monoclinic Ga₂SrYZn₂ (No. 12), Ta atom occupying a Sr lattice site, 1 in every 4 substituted by r2SCAN+SOC => substitutional energy 3.4 eV
monoclinic Hf₃InRu₄ (No. 12) by r2SCAN+SOC => DOS within ~0.4 eV of E_F 0.466 states/eV per atom